Calculated properties

According to optB86b-vdW on r2SCAN geometries, Y migration by the vacancy mechanism in Nb2N (P-31m) (on Nb's site, paired with a vacancy of Nb) (remark: not checked against measurements; activation energies built on it missed their lab check) has a migration energy in the (001) plane of 3.34 eV, an upper-bound activation energy for migration in three dimensions of 3.54 eV and an E_saddle,max (solute hops) − E_min (solute–vacancy pair) of 2.01 eV.
At the r2SCAN+rVV10 level, Pbcn-Hf0.5Zr0.5O2 containing 3.12 at.% Sc (cation basis) and 1.56 at.% F (anion basis) (fully relaxed, single Zr16Hf15ScO63F SQS) (remark: not checked against measurements) shows an E − E_Pca2_1 of 92.3 meV per formula unit.
At the HSE06 ΔSCF on r2SCAN+rVV10 geometries level, a C atom (bonded to 3 H and Al; one of 2 alike) of intact adsorbed AlMe3 on fluorinated monoclinic HfO2(-111), with 18.3 F per nm² (coverage 0.76 per nm²) (remark: not checked against measurements; the surface is metastable, as it has a lower form; partly dissociated, with a bond stretched by over 18%; at best metastable, as a reacted form is lower; a bond of the surface opens) shows a ΔEB(C 1s) relative to gaseous Me3Al (reference C bound to 3 H and Al) of 0.27 eV.
According to HSE06, the Li_Ga-Si_Ga complex in α-gallium(III) nitride (most favourable atomic arrangement for each defect charge) (remark: not checked against measurements) has a (-/0) charge transition level above the VBM of 0.83 eV, a pressure coefficient of the (0/-1) transition level relative to the valence band maximum of -10 meV/GPa and a shift per unit pressure of the (0/-1) trap depth measured from the conduction band edge, EC − ET of 48 meV/GPa.
According to r2SCAN+rVV10//rev-vdW-DF2, SiH(CH3)3 on O-precovered Ru(0001) (9.8 O/nm²) (surface cell area 1.02 nm²) (remark: the same calculation in rev-vdW-DF2 missed its lab check on clean surfaces) has a ΔE_ads (negative for stable adsorption) of -1.50 eV.
According to HSE06-D3(BJ)//r2SCAN+rVV10, the etch step (*O)3SiCl + HF(g) → (*O)2SiClF + *OH (HF breaking the Si-O back bond) on (101) surface of α-cristobalite SiO2 with 4.9 chlorine atoms per square nanometer (1.63 nm² surface cell) (remark: r2SCAN+rVV10 missed its lab check on barriers) has an activation energy from the adsorbed state of 1.29 eV, a transition-state energy relative to the separated reactants of 1.11 eV, a reverse barrier height of 0.47 eV and an overall activation energy (maximum energy increase from any state to any subsequent state) of 1.29 eV.
At the RPBE ΔSCF on r2SCAN+rVV10 geometries level, an Al atom (in C4H10AlO; bonded to O and C, and to 2 Ir of the surface) of the adsorbed product of the step AlMe2(OiPr) → AlMe(OiPr)* + Me* on uncovered (111) face of iridium (surface concentration Γ = 0.98 nm⁻²) (remark: its lab check passed, but had no case like this; its calibration, in a metal, may not carry over; the product may have lower forms) shows a binding energy of the Al 2p3/2 photoemission line (zero at the Fermi level, calibrated using one measured line) of 72.50 eV.
At the HSE06 ΔSCF level, an O atom (bonded to 2 Al at 1.80 to 1.81 Å and 1 In at 2.25 Å; 2.3 Å from the defect's centre; 1.1 Å into the amorphous Al2O3 from the interface) at an In dangling bond (backed by two P and one O) (charge +1; 0.6 Å into the InP from the interface) in a stack of Al2O3/InP(001) stack (In-terminated substrate) (remark: atoms' shifts narrowly missed their lab check; one small model of the interface; the defect has rebonded away from its first site) shows a ΔBE(O 1s) vs. the interior mean of defect-free amorphous Al2O3 of -0.12 eV.
At the rev-vdW-DF2 on r2SCAN+rVV10 geometries level, one Kr atom in vitreous Ga2O3 (remark: not checked against measurements; a learned potential made the glass; in some cells a lower path may be missing, or the barrier is only a lower bound for its path) shows a median activation energy of permeability for 5 model cells (peak of the lowest-barrier path across the glass, gas-phase reference) of 4.79 eV and an energy barrier for diffusion along the easiest path through the glass (highest point minus lowest-energy site, median of 5 supercells) of 3.66 eV.
At the PBEsol level, a single Co adatom on Cu(100) with Ir in a quarter of its top layer (remark: not checked against measurements; the adatom is partly embedded, or the surface buckles under it; the added element's arrangement is assumed) shows an activation energy for adatom hopping along the easiest direction of 0.629 eV.
At the HSE06-D3(BJ)//r2SCAN+rVV10 level, the reaction C3H8(g) → CH(CH3)2* + H* (dissociative adsorption; CH(CH3)2 goes to the Al atom and H to the N atom) at two top atoms that face each other across a trough (bare Al and bare N) on clean AlN(10-10) (1.23 nm² cell) (remark: r2SCAN+rVV10 missed its lab check on barriers) shows an activation energy from the adsorbed state of 0.59 eV, a transition-state energy relative to the separated reactants of -0.11 eV, an activation barrier for the reverse reaction of 1.10 eV and an overall activation energy (maximum energy increase from any state to any later state) of 0.59 eV.
According to LC-ωPBE-D3(BJ)/SMD//B3LYP-D4, the aqueous-phase reaction of OH⁻ with Si(SiH3)3-SiH3 (Si cluster model) that breaks the Si-Si bond (3 additional explicit H₂O, etchant at 1 mol L⁻¹, associative reaction path) (remark: this method missed its lab check) has a Gibbs free energy barrier at 25 °C (largest rise from the reactants or any preceding minimum) of 77.0 kJ mol⁻¹ and a log10 k (Eyring, per bond, k in s⁻¹, 25 °C, 1 M etchant) of -0.7.